Computed values

At the r2SCANh level, Na₂PdH₃ [Pmmm] shows an enthalpy of formation of -0.3 eV/atom.
At the r2SCAN+U level, Rb₃CoF₆ [P2₁/c] shows an enthalpy of formation of -2.7 eV/atom.